## AgZnAsS4 (I-4)
DFT (PBEsol) results
calculated band gap: 1.40 eV

## Sr4ZnS5 (I4/mmm)
r2SCAN+D4 results
calculated band gap: 2.01 eV

## GeAlSbSe (P3m1)
HSE06+D3(BJ) results
calculated band gap: 0.94 eV

## Sc2InN3 (P-3m1), -3.6% biaxial strain in the (0001) plane
GW (G0W0@r2SCAN) results
calculated band gap: 1.79 eV

## Zn3PI3 (Pm)
DFT-LDA results
calculated band gap: 1.75 eV

## Zr2CuB2 (Cmmm)
HSE12s results
calculated band gap: 0.00 eV

## MgTi2Pt3 (P4/mmm)
SOGGA results
calculated band gap: 0.00 eV

## lutetium niobate (P2/c)
r2SCAN+D3(BJ)-ATM results
calculated band gap: 3.84 eV

## MgLaCu2 (Fm-3m), biaxially strained by +3.6% in the (111) plane, cell otherwise fixed
DFT (PBEsol) results
calculated band gap: 0.00 eV

## zinc-blende ZnSe (F-43m), uniaxial strain ∥ [001]: -1.5%
SOGGA results
calculated band gap: 1.25 eV
expt.: unstrained ZnSe (F-43m): band gap 2.58 eV (298 K, direct)

## YScAl2N4 (R3m)
r2SCAN-L results
calculated band gap: 0.56 eV

## Sr2BiSbO6 (R-3)
QSGW results
calculated band gap: 4.41 eV

## Mn2GeSe4 (I-42m)
evGW@r2SCAN results
calculated band gap: 2.49 eV

## Na3Sr3P2Sb (P-62m)
r2SCAN meta-GGA results
calculated band gap: 1.37 eV

## KLiCdS2 (I-4m2)
DFT (PBEsol) results
calculated band gap: 1.85 eV

## ordered InGaS2.5Se0.5 (C2), uniaxial strain ∥ [100]: -1.5%
LAK results
calculated band gap: 1.14 eV

## Ba4Hf3PbO12 (P4/mmm)
r2SCAN meta-GGA results
calculated band gap: 1.46 eV

## Ag2ZnSiS4 (Pmn2_1), (001) in-plane biaxial strain of +1%
HSE06 hybrid DFT results
calculated band gap: 2.56 eV
expt.: unstrained Ag2ZnSiS4 (Pc): optical gap 3.28 eV

## BaCrNiAs2 (I-4m2), pressure: 8 GPa
HSE06 hybrid DFT results
remark: doubtful
calculated band gap: 0.00 eV

## HfAlSi (Fdd2)
HSE12s+SOC results
calculated band gap: 0.00 eV

## B1 zinc oxide, uniaxial strain ∥ [001]: +1.5%, transverse dimensions constant
GW (G0W0@HSE06) results
remark: doubtful: the differences between the cells may be largely numerical noise or rounding
calculated band gap: 3.06 eV
expt.: unstrained ZnO (phase not stated): band gap 3.35 eV (bulk literature value)

## ScZrW4 (F-43m), -2.25% biaxial strain in the (111) plane
DFT-LDA results
calculated band gap: 0.00 eV

## KTlO (R-3m)
HSE06+D3 results
calculated band gap: 1.83 eV

## ordered Mg0.5Zn0.5O (P6_3mc), pressure: 3 GPa
PBEsol+D3 results
calculated band gap: 1.66 eV
expt.: Mg0.5Zn0.5O (alloy): band gap 4.5 eV (film)